First-principles data

crystal	space group	case	theory	remark	result	measured
Zn7S6Se	R3m, No. 160	-	r²SCAN+D3(BJ)	-	average volume per atom 19.7 Å^3/atom	-
MnCrNb2	Fm-3m, No. 225	keeping the Nb2CrRu lattice	r2SCAN meta-GGA	-	average nearest-neighbor distance ⟨dNN⟩ 2.705 Å; average nearest-neighbor distance at the 8-coordinate Mn site 2.705 Å	-
Ga2La4Si5Ge	C2, No. 5	-	vdW-DF2	doubtful: it includes the strain energy of another functional's geometry	mixing enthalpy with respect to Imm2 La2GaSi3 and Imm2 La2GaGe3 1.656 meV atom⁻¹	-
Ca2Ir2ZnSi	P4mm	-	GGA-PBEsol	-	elastic stiffness c44 33.87 GPa; Poisson's ratio from the Hill-averaged bulk and shear moduli 0.230; vL (polycrystal) 3.972 km s⁻¹; speed of sound (shear waves, polycrystal) 2.353 km s⁻¹; Debye temperature from elastic constants 285.4 K	-
InScS2	R-3m, No. 166	ε_biax = -0.5% in the (0001) plane	HSE06 hybrid DFT	-	unit-cell edge length a 3.736 Å; c lattice constant 22.44 Å; D_calc 4.112 g/cm3; average nearest-neighbor distance ⟨dNN⟩ 2.732 Å; shortest center-to-vertex distance in the S coordination polyhedron 2.590 Å; distance from sulfur to the furthest atom in its first coordination sphere 2.590 Å	-
HfWGa	Imma	-	GGA-PBEsol	-	average volume per atom 17.0 Å^3/atom	-
Al3Ga2TlAs6	P3m1, No. 156	-	GFN1-xTB (tight binding)	-	G_Hill 19.86 GPa; E_VRH 52.99 GPa; elastic stiffness c11 84.82 GPa; elastic stiffness c12 40.96 GPa; elastic stiffness c13 29.55 GPa; elastic stiffness c33 110.2 GPa	-
ferroelectric LiTaO3	R3c	+3% uniaxial strain along [0001]	r2SCAN meta-GGA	-	frequency of the lowest Γ-point optical mode (negative values denote imaginary frequencies) 146.0 1/cm; mean κ_lat (T = 300 K) 6.075 W/(m·K); κL perpendicular to c at 300 K 5.322 W/(m·K); average κL at 300 K (isotopically pure) 6.084 W/(m·K)	unstrained LiTaO3 (R3c): thermal conductivity = 4.2 W/(m K) (single crystal); unstrained LiTaO3 (trigonal, R3c): thermal conductivity = 4.4 W/(m K)